Computed values

## Y₃PdAl₃Si₂ (P-62m)
optB88-vdW results
mean density of states in a window of roughly ±0.2 eV centred on EF: 0.426 states/eV per atom

## ordered PtIn₀.₅Ga₀.₅ (P4/mmm)
DFT-PBEsol results
mean atomic volume: 16.1 Å3/atom

## NiPt₅Fe₂ (I4/mmm), -2.4% (001) biaxial strain
HISS results
mean atomic volume: 14.1 Å3/atom

## ordered Sc₀.₅In₀.₂₅Ga₀.₂₅N (C2/m)
WC results
computed lowest direct bandgap: 1.772 eV

## LaScPt₂Ge₂ (P-3m1)
SevenNet-l3i5 (machine-learned potential) results
shear modulus (VRH average): 27.98 GPa
VRH Young's modulus: 77.23 GPa
C11: 183.3 GPa
C12: 122.0 GPa
C13: 73.75 GPa
C33: 115.9 GPa

## PdCuSb₂ (P-3m1)
DFT-PBEsol results
mean atomic volume: 19.6 Å3/atom

## LiInSe2 (P-4m2), on the lattice of LiGaSe2
r2SCAN50 results
computed bandgap energy: 5.19 eV
measured: unstrained LiInSe2 (orthorhombic, Pna21): band gap 2.86 eV (direct)

## VMo₃Cu₄Al₄ (I4mm)
r2SCAN+SOC results
mean density of states in a window of roughly ±0.4 eV centred on EF: 0.441 states/eV per atom
mixing enthalpy with respect to P4/nmm VCuAl and P4/nmm MoCuAl: 2.462 meV per atom

## Al3P2Sb (I-4m2)
GW (G0W0@r2SCAN) results
computed lowest direct bandgap: 2.005 eV

## Ti₃NbCN₃ (P4mm)
hybrid DFT (HSE06) results
remark: without LO-TO splitting
maximum zone-center phonon frequency (no LO-TO splitting): 684 cm-1

## GeClBr (Pmn21)
rVV10 results
mean atomic volume: 28.8 Å3/atom

## LuInSe₂ (R-3m)
DFT-PBEsol results
remark: doubtful
ε(0): 30.1

## dititanium nitride (Pnnm), constrained to the Zr₂N lattice
rev-vdW-DF2 results
computed bandgap energy: 0.00 eV

## CsYIn₂I₂Br₄ (P1)
hybrid DFT (HSE06) results
remark: doubtful: it includes the strain energy of another functional's geometry
mixing enthalpy with respect to R3 CsYIn₂Br₆ and R3 CsYIn₂I₆: 11.68 meV per atom

## ordered Cs₀.₅K₀.₅TlO (Cm)
DFT-PBEsol results
E_form: -0.97 eV/atom

## ordered Mg₀.₅Cd₀.₅PtIn (P-4m2)
r2SCAN+rVV10+SOC results
mean density of states in a window of roughly ±0.4 eV centred on EF: 0.412 states/eV per atom
mixing enthalpy with respect to F-43m MgPtIn and F-43m CdPtIn: -2.508 meV per atom

## SrPtGe₃ (I4mm)
DFT-PBEsol results
lowest zone-centre optic mode frequency (negative when imaginary): 90.08 cm-1

## CsYHgBr₆ (P312), under 1 GPa pressure
DFT-PBEsol results
mean atomic volume: 36.2 Å3/atom

## Cu₂SnTe₃ (Imm2), +3% biaxial strain parallel to (010), zero out-of-plane strain
PET-OMAD-S (machine-learned potential) results
lowest zone-centre optic mode frequency (negative when imaginary): 44.88 cm-1

## ordered PbCdS₁.₅Se₀.₅ (R-3m)
DFT-PBEsol results
remark: doubtful
ε(0): 62.1

## V2CrFe (Fm-3m)
v2-sregTM results
mean density of states in a window of roughly ±0.2 eV centred on EF: 0.397 states/eV per atom
mean Fermi speed: 3.057 10⁵ m/s

## RbKMgH₄ (I4mm), under 15 GPa pressure
hybrid DFT (HSE06) results
computed bandgap energy: 4.93 eV

## Ti₅Au (Cmmm)
PET-MAD-S 1.6 (machine-learned potential) results
lowest zone-centre optic mode frequency (negative when imaginary): 85.78 cm-1

## In₃Ga₂B₂N₇ (R3m)
DFT (r2SCAN) results
mean atomic volume: 11.6 Å3/atom